With rev-vdW-DF2//r²SCAN+rVV10, we obtain for the reaction H2O → OH* + H* (dissociative adsorption) on bare α-quartz SiO2(0001), closed by siloxane bridges (1.44 nm² cell) (remark: r2SCAN+rVV10 missed its lab check on barriers; may be largely strain; the products lie above the transition state; the saddle covers only part of the step) a reaction barrier with respect to the adsorbed initial state of 1.52 eV and a TS energy relative to isolated reactants of 1.34 eV. With HSE06-D3(BJ)//r²SCAN+rVV10 with a ωB97M-V cluster correction, we obtain for the reaction AsH2C(CH3)3(g) → AsHC(CH3)3* + H* (dissociative adsorption) at the two atoms of one dimer (bare Si and bare Si) on otherwise Cl-covered Si(001)-2×1 (2.36 nm² cell) (remark: r2SCAN+rVV10 missed its lab check on barriers) a reaction barrier with respect to the adsorbed initial state of 1.06 eV, a TS energy relative to isolated reactants of -0.81 eV and a barrier ΔE‡ to the back reaction of 1.77 eV.